* slab model of the orthorhombic Pca21 HfO2 (101) surface (free-standing, 8 cation layers), polar axis c, with 1 H2O taken up on each face and 1 × (H⁺ taken off on the positive face and H⁺ added on the negative face) per 36 Å² cell: r²SCAN+rVV10 (remark: not checked against measurements) cation layer 7–8 spacing (numbering from the +P face) 1.730 Å
* free-standing (011) slab of monoclinic (P21/c) Hf0.5Zr0.5O2 with 8 cation layers, Hf and Zr in alternate planes, with 3 × (O replaced by NH) on each face per 38 Å² cell: r²SCAN+rVV10 (remark: not checked against measurements; sensitive to the arrangement of H) distance between cation planes 7 and 8, counting from the side with the higher vacuum potential 1.368 Å